| Compound | Case | Theory | Remark | Result |
|---|---|---|---|---|
| amorphous gallium zinc oxide with an atomic Ga:Zn ratio of 1:2 | Zn atom (bonded to 4 O; 2.87 Å from the defect) at interstitial H (charge -1; as H on metal; nearest metals Ga at 1.7 Å, Zn at 1.7 Å, Ga at 2.6 Å, Zn at 2.9 Å and Zn at 3.3 Å) | HSE06 on r²SCAN geometries | such values missed their lab check; a learned potential made the glass; usually not the lowest form at this charge | quadrupole coupling C_Q of ⁶⁷Zn -13.5 MHz |
| amorphous gallium zinc oxide with an atomic Ga:Zn ratio of 1:1 | Zn atom (bonded to 4 O; 3.27 Å from the defect) at interstitial H (charge -1; as H on metal; nearest metals Zn at 1.6 Å, Zn at 1.8 Å, Ga at 2.9 Å, Zn at 3.2 Å and Zn at 3.3 Å) | HSE06 on r²SCAN geometries | such values missed their lab check; a learned potential made the glass; usually not the lowest form at this charge | quadrupole coupling C_Q of ⁶⁷Zn 42.3 MHz |
| amorphous indium zinc oxide with an atomic In:Zn ratio of 1:5 | Zn atom (bonded to 4 O at 1.90 to 2.04 Å), defect-free, melt-quenched sample 6 | r²SCAN with semicore states | such values missed their lab check; a learned potential made the glass | quadrupole coupling C_Q of ⁶⁷Zn 19.3 MHz |
| amorphous Ga-Zn oxide (Ga:Zn = 1:5) | Zn atom (with a share of the trapped electrons; neighbours O at 1.95, 2.10 and 2.12 Å; nearest metal Zn at 2.51 Å; 2.79 Å from the defect) at interstitial H (charge -1; as a hydroxyl; nearest metals Zn at 2.4 Å, Zn at 2.4 Å, Zn at 2.5 Å, Ga at 2.6 Å and Zn at 2.8 Å) | r2SCAN meta-GGA | such values missed their lab check; a learned potential made the glass; metals trap two of the electrons, and in HSE06 such forms are almost never as stable as charge +1 | quadrupole coupling C_Q of ⁶⁷Zn 18.6 MHz; field-gradient asymmetry η 0.53 |
| amorphous indium zinc oxide with an atomic In:Zn ratio of 2:1 | Zn atom (bonded to 4 O; 3.42 Å from the defect) at interstitial H (charge -1; as a hydroxyl; nearest metals Zn at 2.3 Å, In at 2.5 Å, In at 2.7 Å, In at 2.8 Å and In at 2.9 Å) | LAK on r²SCAN geometries | such values missed their lab check; a learned potential made the glass; it may ionize in a larger cell; metals trap two of the electrons, and in HSE06 such forms are almost never as stable as charge +1 | quadrupole coupling C_Q of ⁶⁷Zn 25.3 MHz |
| amorphous indium zinc oxide with an atomic In:Zn ratio of 1:1 | Zn atom (bonded to 5 O; to 4 O without the defect; 2.43 Å from the defect) at interstitial H (charge -1; as a hydroxyl; nearest metals Zn at 2.4 Å, Zn at 2.5 Å, Zn at 2.8 Å, Zn at 2.8 Å and Zn at 2.8 Å) | r2SCAN meta-GGA | such values missed their lab check; a learned potential made the glass; it may ionize in a larger cell; metals trap two of the electrons, and in HSE06 such forms are almost never as stable as charge +1 | quadrupole coupling C_Q of ⁶⁷Zn -5.4 MHz; field-gradient asymmetry η 0.71 |
| amorphous indium gallium zinc oxide with an atomic ratio of In:Ga:Zn = 1:1:4 | Zn atom (bonded to 4 O; to 5 O without the defect; 2.18 Å from the defect) at an O vacancy (charge 0; the missing O was bonded to 2 In and 2 Zn; nearest metals In at 1.5 Å, Zn at 1.8 Å, Zn at 2.2 Å, Ga at 3.0 Å and In at 3.1 Å) | HSE06 on r²SCAN geometries | such values missed their lab check; a learned potential made the glass | quadrupole coupling C_Q of ⁶⁷Zn -7.5 MHz |
| amorphous indium gallium zinc oxide with an atomic ratio of In:Ga:Zn = 2:1:3 | Zn atom (bonded to 4 O at 1.90 to 2.10 Å), defect-free, melt-quenched sample 4 | r²SCAN with semicore states | such values missed their lab check; a learned potential made the glass | quadrupole coupling C_Q of ⁶⁷Zn -27.7 MHz |
| amorphous indium zinc oxide with an atomic In:Zn ratio of 1:2 | Zn atom (bonded to 4 O and 1 H; to 5 O without the defect; 1.99 Å from the defect) at an O vacancy holding two H (charge +2; as one H on metal and a hydroxyl; the missing O was bonded to 1 In and 3 Zn; nearest metals Zn at 1.7 Å, In at 1.9 Å, Zn at 2.2 Å, Zn at 2.7 Å and In at 3.3 Å) | HSE06 on r²SCAN geometries | such values missed their lab check; a learned potential made the glass | quadrupole coupling C_Q of ⁶⁷Zn -12.1 MHz |
| amorphous In-Ga-Zn oxide (In:Ga:Zn = 3:2:1) | Zn atom (bonded to 4 O; 3.11 Å from the defect) at interstitial H (charge +1; as a hydroxyl; nearest metals In at 2.6 Å, In at 2.7 Å, In at 2.7 Å, Ga at 2.8 Å and In at 3.0 Å) | HSE06 on r²SCAN geometries | such values missed their lab check; a learned potential made the glass | quadrupole coupling C_Q of ⁶⁷Zn 18.1 MHz |
| amorphous indium gallium zinc oxide with an atomic ratio of In:Ga:Zn = 1:3:6 | Zn atom (bonded to 4 O; 2.35 Å from the defect) at interstitial H (charge -1; as a hydroxyl; nearest metals Zn at 2.3 Å, Zn at 2.5 Å, Ga at 2.6 Å, Ga at 2.6 Å and Zn at 2.7 Å) | HSE06 on r²SCAN geometries | such values missed their lab check; a learned potential made the glass; it may ionize in a larger cell; metals trap two of the electrons, and in HSE06 such forms are almost never as stable as charge +1 | quadrupole coupling C_Q of ⁶⁷Zn 26.8 MHz |
| amorphous indium zinc oxide with an atomic In:Zn ratio of 1:3 | Zn atom (bonded to 3 O; to 4 O without the defect; 2.46 Å from the defect) at an O vacancy holding one H (charge +1; as H on metal; the missing O was bonded to 1 In and 3 Zn; nearest metals Zn at 1.7 Å, Zn at 2.2 Å, In at 2.2 Å, Zn at 2.5 Å and Zn at 3.2 Å) | HSE06 on r²SCAN geometries | such values missed their lab check; a learned potential made the glass | quadrupole coupling C_Q of ⁶⁷Zn 51.5 MHz |